Relaxed structures from a DFT study of the aqueous cleavage of the In-P bond of InCl2(H2O)-PH2 (a cluster model of InP) by OH⁻; 3 further explicit waters, hydrolysis

They can include metastable forms and fragments. Learned potentials proposed many of the starting structures.

An intermediate (2 Cl, 11 H, 1 In, 5 O and 1 P atoms, charge -1, singlet), relaxed in B3LYP-D4 in a continuum of water:
20
pbc="F F F"
O -1.83 -0.485 1.467
In -0.363 0.982 1.016
Cl 0.644 1.01 3.349
Cl -1.899 2.955 1.187
P 1.366 -1.345 0.594
O -1.021 0.589 -1.193
O -1.982 -1.921 -0.723
O 1.456 0.974 -2.271
O 1.252 2.03 0.118
H 2.025 1.967 0.7
H -1.573 -0.946 2.28
H 1.17 -2.493 1.395
H 2.753 -1.184 0.814
H -1.988 -1.481 0.184
H -2.912 -2.069 -0.948
H 1.442 -1.991 -0.662
H 1.528 1.681 -2.929
H -0.212 0.633 -1.762
H -1.362 -0.339 -1.242
H 1.507 1.433 -1.374

The products' complex (2 Cl, 11 H, 1 In, 5 O and 1 P atoms, charge -1, singlet), relaxed in B3LYP-D4 in a continuum of water:
20
pbc="F F F"
O -0.197 1.478 0.904
In -0.806 -0.745 1.283
Cl -1.272 -3.235 1.252
Cl -1.791 -0.142 3.441
P 1.408 -1.207 -2.074
O -2.18 -0.38 -0.252
O 2.518 1.145 0.745
O 1.254 -1.031 1.486
O -1.474 1.822 -1.491
H 0.787 1.537 0.814
H 3.006 1.492 1.507
H 0.295 -1.901 -1.533
H 0.88 -1.16 -3.393
H -2.399 -1.215 -0.693
H -2.216 2.444 -1.462
H -0.573 1.77 0.035
H 2.187 0.242 1.029
H 1.487 -1.944 1.261
H 0.926 0.077 -1.713
H -1.841 0.953 -1.147

The reactants' complex (2 Cl, 11 H, 1 In, 5 O and 1 P atoms, charge -1, singlet), relaxed in B3LYP-D4 in a continuum of water:
20
pbc="F F F"
O 0.133 0.191 1.691
In -1.065 -1.252 0.091
Cl -2.85 -1.318 1.802
Cl -2.431 -2.374 -1.803
P 0.962 -2.751 0.042
O 1.108 1.234 -1.865
O -1.398 2.434 1.036
O -1.287 0.619 -0.891
O 2.508 0.629 0.388
H -0.325 1.061 1.644
H 1.286 0.642 -2.611
H 0.203 -3.952 0.099
H 1.182 -2.7 1.446
H 2.075 0.819 -0.486
H -0.873 3.203 0.769
H -1.436 1.847 0.227
H -1.965 0.538 -1.58
H 0.184 0.996 -1.555
H 1.025 0.351 1.291
H 2.964 -0.217 0.263
